ωB97M-V/C-PCM//B3LYP-D4 gives Sc–O bond cleavage in Sc(OH)₂(H₂O)-OSc(OH)₂(H₂O) (a cluster model of Sc₂O₃) by HF together with H₃O⁺ in aqueous solution (3 further explicit waters, etchant at 1 mol/L, its parts already together, a path on which the metal first binds the new group) (remark: this method missed its lab check; includes the metal's uptake of water; the metal may hold too few waters; forms with a further bridge, which can be much lower, were left out) a G(reactant complex) − G(separated reactants) at 25 °C of -172.0 kJ/mol, a first transition-state free energy referenced to the reactants at infinite separation (scandium–fluorine bond formation, 25 °C) of -126.5 kJ/mol, a relative Gibbs energy ΔG of the intermediate (bond uncleaved, incoming non-water group bound to the metal, 25 °C, separated reactants as zero) of -216.0 kJ/mol, a Gibbs free energy of TS2 (Sc–O bond cleavage) relative to the separated reactants at 25 °C of -144.9 kJ/mol and a Gibbs energy ΔG of the post-reactive complex relative to the reactants at infinite separation (25 °C) of -159.2 kJ/mol. r2SCAN-D4/SMD//B3LYP-D4 gives the breaking of the Zr-O bond in a cluster model of ZrO₂, Zr(OH)₃-OZr(OH)₃, on reaction with F⁻ in the aqueous phase (3 further explicit waters, etchant at 1 mol/L, a path on which the metal first binds the new group) (remark: this method missed its lab check; includes the metal's uptake of water; the metal may hold too few waters; forms with a further bridge, which can be much lower, were left out) a G(reactant complex) − G(separated reactants) at 25 °C of -35.0 kJ/mol, a first transition-state free energy referenced to the reactants at infinite separation (zirconium–fluorine bond formation, 25 °C) of -3.9 kJ/mol, a relative Gibbs energy ΔG of the intermediate (bond uncleaved, incoming non-water group bound to the metal, 25 °C, separated reactants as zero) of -76.9 kJ/mol, a Gibbs free energy of TS2 (Zr–O bond cleavage) relative to the separated reactants at 25 °C of -31.8 kJ/mol and a Gibbs energy ΔG of the post-reactive complex relative to the reactants at infinite separation (25 °C) of -57.2 kJ/mol. r2SCAN-D4/SMD//B3LYP-D4 gives the Si-Sn bond-breaking step in wet etching of SiGeSn (modeled by the SiF₃-SnH₃ cluster) by liquid water (3 further explicit waters, in pure water, associative path) (remark: this method missed its lab check) a G(reactant complex) − G(separated reactants) at 25 °C of 21.1 kJ/mol, a first transition-state free energy referenced to the reactants at infinite separation (silicon–oxygen bond formation, 25 °C) of 26.4 kJ/mol, a Gibbs free energy of the first intermediate (adduct) relative to the separated reactants at 25 °C of 14.0 kJ/mol, a Gibbs free energy change from the separated reactants to the second intermediate, an adduct, at 25 °C of 8.1 kJ/mol, a ΔG‡ for Si-Sn bond cleavage via TS3 measured from the separated reactants at 25 °C of 39.1 kJ/mol and a ΔG(INT3) vs. separated reactants (bond broken, new group on the center, 25 °C) of 8.8 kJ/mol. r2SCAN-D4/SMD//B3LYP-D4 predicts that the aqueous cleavage of the Si-H bond of SiF3-H by HF2⁻ (3 further explicit waters, etchant at 1 mol/L, associative path) (remark: this method missed its lab check) has a G(reactant complex) − G(separated reactants) at 25 °C of 26.4 kJ/mol, a Gibbs free energy of the first intermediate (adduct) relative to the separated reactants at 25 °C of -26.9 kJ/mol, a free energy of the second transition state (Si-F bond formation with 2 hydrogen transfers) with respect to the isolated reactants at 25 °C of -7.9 kJ/mol, a Gibbs free energy change from the separated reactants to the second intermediate, an adduct, at 25 °C of -21.5 kJ/mol, a Gibbs energy of the third transition state relative to the separated reactants (Si-H breaks and H transfer, 25 °C) of -19.3 kJ/mol and a Gibbs energy ΔG of the post-reactive complex relative to the reactants at infinite separation (25 °C) of -144.4 kJ/mol. PBE0-D3(BJ)/SMD//B3LYP-D4 predicts that the aqueous oxidation of the Si-Si bond of SiH2(OH)-SiH2BH3⁻ (a cluster model of boron-doped silicon) by peracetic acid (3 further explicit waters, etchant at 1 mol/L, multistep oxidation) (remark: this method missed its lab check) has a G(reactant complex) − G(separated reactants) at 25 °C of 17.3 kJ/mol, a first transition-state free energy referenced to the reactants at infinite separation (silicon–oxygen bond formation, 25 °C) of 89.9 kJ/mol, a G(adduct intermediate) − G(separated reactants) at 25 °C of 44.2 kJ/mol, a Gibbs energy of the second transition state relative to the separated reactants (2 Si-O bonds form, Si-Si breaks and O-O breaks, 25 °C) of 80.6 kJ/mol and a Gibbs energy ΔG of the post-reactive complex relative to the reactants at infinite separation (25 °C) of -495.7 kJ/mol. ωB97M-V/SMD//B3LYP-D4 gives the aqueous cleavage of the Si-O bond of Si(CH3)3-OSiH3 (a cluster model of a low-k organosilicate) by water (helped by H2PO4⁻) (3 further explicit waters, etchant at 1 mol/L, direct path with no adduct) (remark: this method missed its lab check) a G(reactant complex) − G(separated reactants) at 25 °C of 18.8 kJ/mol, a ΔG‡ relative to separated reactants (Si-O forming, Si-O breaking, 4 H transfers, 25 °C) of 128.6 kJ/mol and a Gibbs energy ΔG of the post-reactive complex relative to the reactants at infinite separation (25 °C) of 32.1 kJ/mol. PBE0-D3(BJ)/SMD//B3LYP-D4 predicts that the cleavage of the Si–O bond by aqueous OH⁻ in the Si(OH)₃-OSi(OH)F₂ cluster model of SiO₂ (3 further explicit waters, etchant at 1 mol/L, associative path) (remark: this method missed its lab check) has a G(reactant complex) − G(separated reactants) at 25 °C of -53.6 kJ/mol, a first transition-state Gibbs energy referenced to infinitely separated reactants (silicon–oxygen bond formation and 2 hydrogen transfers, 25 °C) of 14.2 kJ/mol, a G(adduct intermediate) − G(separated reactants) at 25 °C of -18.9 kJ/mol, a Gibbs free energy of TS2 (Si–O bond cleavage) relative to the separated reactants at 25 °C of 3.2 kJ/mol and a Gibbs energy ΔG of the post-reactive complex relative to the reactants at infinite separation (25 °C) of -47.8 kJ/mol. ωB97M-V/SMD//B3LYP-D4 gives the oxidation of the Si–H bond in the silicon cluster model SiH(SiH₃)₂–H by aqueous HOCl (3 further explicit waters, etchant at 1 mol/L, one-step oxidation) (remark: this method missed its lab check) a G(reactant complex) − G(separated reactants) at 25 °C of 29.4 kJ/mol, a Gibbs energy of the transition state relative to the separated reactants (Si-O forms, H-O forms, Si-H breaks, O-Cl breaks and 2 H transfers, 25 °C) of 149.8 kJ/mol and a Gibbs energy ΔG of the post-reactive complex relative to the reactants at infinite separation (25 °C) of -316.9 kJ/mol. r2SCAN-D4/SMD//B3LYP-D4 gives the Ge-O bond-breaking step in wet etching of GeO₂ (modeled by the Ge(OH)₂F-OGe(OH)₃ cluster) by liquid water (3 further explicit waters, in pure water, associative path) (remark: this method missed its lab check) a G(reactant complex) − G(separated reactants) at 25 °C of -6.8 kJ/mol, a first transition-state free energy referenced to the reactants at infinite separation (germanium–oxygen bond formation, 25 °C) of 7.6 kJ/mol, a Gibbs free energy of the first intermediate (adduct) relative to the separated reactants at 25 °C of -7.3 kJ/mol, a Gibbs free energy change from the separated reactants to the second intermediate, an adduct, at 25 °C of -8.4 kJ/mol, a Gibbs free energy of TS3 (H transfer) relative to the separated reactants at 25 °C of -7.7 kJ/mol and an Int3 adduct free energy vs. free reactants (25 °C) of 0.0 kJ/mol. ωB97M-V/C-PCM//B3LYP-D4 gives the aqueous cleavage of the Si-O bond of Si(CH2SiH3)(OH)2-OSiH3 (a cluster model of a low-k film or a silane's monolayer) by HF (3 further explicit waters, etchant at 1 mol/L, associative path) (remark: this method missed its lab check) a G(reactant complex) − G(separated reactants) at 25 °C of 24.4 kJ/mol, a first transition-state Gibbs energy referenced to infinitely separated reactants (silicon–fluorine bond formation and 2 hydrogen transfers, 25 °C) of 73.7 kJ/mol, a Gibbs free energy of the first intermediate (adduct) relative to the separated reactants at 25 °C of 69.0 kJ/mol, a Gibbs free energy change from the separated reactants to the second intermediate, an adduct, at 25 °C of 43.3 kJ/mol and a Gibbs energy ΔG of the post-reactive complex relative to the reactants at infinite separation (25 °C) of 12.3 kJ/mol. ωB97M-V/SMD//B3LYP-D4 gives SiO₂ etching by aqueous HF₂⁻ plus NH₄⁺ (cluster Si(OSiH₃)₃-OH, Si-O bond broken) (3 further explicit waters, etchant at 1 mol/L, its parts already together, associative path) (remark: this method missed its lab check) a G(reactant complex) − G(separated reactants) at 25 °C of 26.8 kJ/mol, a first transition-state free energy referenced to the reactants at infinite separation (silicon–fluorine bond formation, 25 °C) of 49.2 kJ/mol, a Gibbs free energy of the first intermediate (adduct) relative to the separated reactants at 25 °C of 36.5 kJ/mol, a Gibbs free energy of the second transition state (H transfer) relative to the separated reactants at 25 °C of 40.5 kJ/mol, a Gibbs free energy change from the separated reactants to the second intermediate, an adduct, at 25 °C of 31.9 kJ/mol and a ΔG‡ for Si-O bond cleavage via TS3 measured from the separated reactants at 25 °C of 48.6 kJ/mol. PBE0-D3(BJ)/SMD//B3LYP-D4 predicts that aq. H₂O₂ oxidation of Ga(OH)₂(H₂O)-AsH₂ (Ga-As bond, GaAs cluster model) (1 further explicit water, etchant at 1 mol/L, multistep oxidation) (remark: this method missed its lab check; includes the metal's uptake of water; the metal may hold too few waters) has a G(reactant complex) − G(separated reactants) at 25 °C of -0.9 kJ/mol, a Gibbs energy of the first transition state relative to the separated reactants (As-O forms, O-O breaks and 2 H transfers, 25 °C) of 89.5 kJ/mol, a Gibbs energy of the intermediate relative to the separated reactants (with the bond whole and no new group other than water on the metal after the oxidant has split, 25 °C) of -278.1 kJ/mol and a Gibbs energy ΔG of the post-reactive complex relative to the reactants at infinite separation (25 °C) of -300.1 kJ/mol. r2SCAN-D4/SMD//B3LYP-D4 predicts that the aqueous cleavage of the Ge-O bond of Ge(OH)2F-OSiH3 (a cluster model of SiGe's oxide) by HF (3 further explicit waters, etchant at 1 mol/L, associative path) (remark: this method missed its lab check) has a G(reactant complex) − G(separated reactants) at 25 °C of 9.6 kJ/mol, a G(TS1) − G(separated reactants) for Ge–F bond formation with H transfer at 25 °C of 15.3 kJ/mol, a Gibbs free energy of the first intermediate (adduct) relative to the separated reactants at 25 °C of -12.5 kJ/mol, a G(TS2) − G(separated reactants) for the Ge–O bond-forming and H-transfer step at 25 °C of 11.3 kJ/mol, a Gibbs free energy change from the separated reactants to the second intermediate, an adduct, at 25 °C of -5.9 kJ/mol and an Int3 adduct free energy vs. free reactants (25 °C) of 14.2 kJ/mol. ωB97M-V/C-PCM//B3LYP-D4 gives the aqueous reaction Sn(OH)₃-OSi(OH)₃ + HF (Sn–O cleavage, Sn silicate cluster model) (3 further explicit waters, etchant at 1 mol/L, a path on which the metal first binds the new group) (remark: this method missed its lab check; includes the metal's uptake of water; the metal may hold too few waters; forms with a further bridge, which can be much lower, were left out) a G(reactant complex) − G(separated reactants) at 25 °C of -48.1 kJ/mol, a first transition-state Gibbs energy referenced to infinitely separated reactants (tin–fluorine bond formation and 2 hydrogen transfers, 25 °C) of -3.8 kJ/mol, a relative Gibbs energy ΔG of the intermediate (bond uncleaved, incoming non-water group bound to the metal, 25 °C, separated reactants as zero) of -46.7 kJ/mol, a Gibbs free energy of TS2 (Sn–O bond cleavage) relative to the separated reactants at 25 °C of -27.1 kJ/mol and a Gibbs energy ΔG of the post-reactive complex relative to the reactants at infinite separation (25 °C) of -58.6 kJ/mol. DLPNO-CCSD(T)/CBS//B3LYP-D4 plus ωB97M-V/SMD solvation gives Si–H bond cleavage in the silicon cluster model SiH(SiH₃)₂-H by OH⁻ in aqueous solution (no further explicit waters, etchant at 1 mol/L, associative path) (remark: this method missed its lab check; with so few waters the separated reactants lie too high, so the etchant seems too reactive) a G(reactant complex) − G(separated reactants) at 25 °C of 19.2 kJ/mol, a first transition-state free energy referenced to the reactants at infinite separation (silicon–oxygen bond formation, 25 °C) of 30.1 kJ/mol, a G(adduct intermediate) − G(separated reactants) at 25 °C of -10.7 kJ/mol, a Gibbs energy change from the separated reactants to transition state 2 (Si–H bond scission accompanied by hydrogen transfer) at 25 °C of 29.9 kJ/mol and a Gibbs energy ΔG of the post-reactive complex relative to the reactants at infinite separation (25 °C) of -75.5 kJ/mol. LC-ωPBE-D3(BJ)/SMD//B3LYP-D4 gives the aqueous cleavage of the Ga-Sb bond of Ga(OH)2(H2O)-SbH2 (a cluster model of GaSb) by acid hydrolysis with H3O⁺ (3 further explicit waters, etchant at 1 mol/L, hydrolysis) (remark: this method missed its lab check; includes the metal's uptake of water; the metal may hold too few waters) a G(reactant complex) − G(separated reactants) at 25 °C of -9.4 kJ/mol, a Gibbs energy of the first transition state relative to the separated reactants (3 H transfers, 25 °C) of 68.1 kJ/mol, a G(intermediate) − G(separated reactants) at 25 °C (bond intact, no new metal-bound group other than water) of 20.4 kJ/mol, a Gibbs energy of the second transition state relative to the separated reactants (Ga-O forms and Ga-Sb breaks, 25 °C) of 34.3 kJ/mol and a Gibbs energy ΔG of the post-reactive complex relative to the reactants at infinite separation (25 °C) of 9.6 kJ/mol.